Calculated properties

Ce3Ga (Pm-3m) was studied in r2SCAN, where its density equals 7.84 g/cm³, its crystal binding energy relative to isolated atoms equals 4.02 eV atom⁻¹ and its density of states at the Fermi energy equals 1.59 per eV per atom.
B4NaPt4 (I4/m) was studied in PBE, where its density equals 11.48 g/cm³, its energy above the convex hull of competing phases equals 108 meV per atom, its crystal binding energy relative to isolated atoms equals 5.56 eV atom⁻¹ and its density of states at the Fermi energy equals 0.32 per eV per atom.
ErRbTe3Zn (Cmcm) was studied in r2SCAN, where its density equals 5.61 g/cm³ and its energy above the convex hull of competing phases equals -5 meV per atom.
CaMn2Si2 (I4/mmm) was studied in r2SCAN, where its density equals 3.89 g/cm³, its crystal binding energy relative to isolated atoms equals 4.07 eV atom⁻¹ and its density of states at the Fermi energy equals 0.335 per eV per atom.
CsKTe (P4/nmm) was studied in PBE, where its density equals 3.40 g/cm³ and its crystal binding energy relative to isolated atoms equals 2.37 eV atom⁻¹.
Within r²SCAN+rVV10, CCl2W2 (P-3m1) is found to have a density of 9.01 g/cm³, an energy above the convex hull of competing phases of 309 meV per atom and a crystal binding energy relative to isolated atoms of 5.77 eV atom⁻¹.
lead(II) phosphate (Cm) was studied in PBE, where its density equals 7.03 g/cm³, its energy above the convex hull of competing phases equals 31 meV per atom and its crystal binding energy relative to isolated atoms equals 4.99 eV atom⁻¹. Experiment gives Pb3(PO4)2 (C2/c) a density of 7.45 g/cm³.
Within r²SCAN+rVV10, KAlS2 (P212121) is found to have a density of 2.22 g/cm³ and a crystal binding energy relative to isolated atoms of 4.19 eV atom⁻¹.
Within PBE, PbFCl-type lanthanum fluorosulfide is found to have a density of 5.46 g/cm³, an energy above the convex hull of competing phases of -39 meV per atom and a crystal binding energy relative to isolated atoms of 5.92 eV atom⁻¹. Experimentally, it has a density of 5.54 g/cm³ (tetragonal PbFCl type, 298 K, directly measured, not X-ray).
Ag2GeTe3 (Cc) was studied in r2SCAN, where its density equals 5.94 g/cm³, its energy above the convex hull of competing phases equals -24 meV per atom and its crystal binding energy relative to isolated atoms equals 2.83 eV atom⁻¹.
CuPt3AuS4 (P21) was studied in PBEsol, where its density equals 10.46 g/cm³ and its density of states at the Fermi energy equals 0.04 per eV per atom.
Within r2SCAN, gadolinium oxyfluoride (P63/m) is found to have a density of 6.24 g/cm³, an energy above the convex hull of competing phases of 185 meV per atom and a crystal binding energy relative to isolated atoms of 6.50 eV atom⁻¹. Experimentally, GdOF (phase not stated) has a density of 7.67 g/cm³.
Within PBE, BrCoTe (P3m1) is found to have a density of 5.31 g/cm³, an energy above the convex hull of competing phases of 14 meV per atom and a crystal binding energy relative to isolated atoms of 3.19 eV atom⁻¹.
Within r²SCAN+U, BaMn3O4 (C2/m) is found to have a density of 4.84 g/cm³.
Within r2SCAN, zinc-blende magnesium oxide (without spin polarization) is found to have a density of 2.83 g/cm³ and a crystal binding energy relative to isolated atoms of 5.11 eV atom⁻¹. Experiment gives MgO (Fm-3m) a cohesive energy of 1000 kJ/mol (enthalpy of atomization). Experiment gives MgO (periclase, Fm-3m) a density of 3.58 g/cm³ (298 K).
Within vdW-DF-cx, LiO5Pb2Tc (I4mm) is found to have a density of 7.17 g/cm³ and an energy above the convex hull of competing phases of 79 meV per atom.